SrV3O8 (space group C2/m), (110) surface, 4.7 Å film by hybrid DFT (HSE06) → magnetic moment 0.1 μB per atom
V2Co2O7 (space group C2/m), (010)-oriented surface, 12.7 Å slab by hybrid DFT (HSE06) → magnetic moment 0.5 μB per atom
FeZr3 (space group Cmcm), (100)-oriented surface, 4.9 Å slab by HSEsol → magnetic moment 0.2 μB per atom
Ir3Cr (space group P63/mmc), (0001)-oriented surface, 6.4 Å slab by vdW-DF-C09 (remark: doubtful) → magnetic moment 0.1 μB per atom
Ni4ZnO5 (space group C2/m), (100) surface, 8.5 Å film by HISS (remark: not the ground state) → magnetic moment 0.6 μB per atom
Fe2PtNi (space group R-3m) by DFT (r2SCAN) → magnetic moment 1.8 μB per atom
NbMnCdZnO6 (space group P1) by r²SCANh → magnetic moment 0.4 μB per atom
FeCuSb2Te2 (space group Pmc21) by DFT (PBEsol) (remark: not the ground state) → magnetic moment 0.4 μB per atom